Calculated properties

According to DFT (r2SCAN), rhombohedral ScZrP2 [R-3m, #166] has a bulk modulus of 121 GPa.